First-principles data

Q: What does hybrid DFT (HSE06) give for N on O's site next to N on O's site in InGaZnO4 in P2/m (with its cations ordered, in its lowest form at each charge) (remark: its two charges lie on unlike sites or axes; not checked against measurements)?
A: The transition level above valence band (+1/-1) is 2.19 eV, the pressure coefficient of the transition level's height above the valence band (+1/-1) is -3 meV/GPa and the pressure coefficient of the transition level's depth below the conduction band (+1/-1) is 26 meV/GPa.

Task: estimate the r2SCAN+rVV10 result for the reaction HfCl3* → HfCl2* + Cl* (further dissociation; following HfCl4 → HfCl3* + Cl*; the grafted Hf is bonded to three O of the surface) on bare α-Al2O3 surface with (0001) orientation (1.37 nm² cell) (remark: not checked against measurements; a lower path may exist).
Answer: activation barrier (from the start of the path) 2.55 eV and reverse barrier 0.94 eV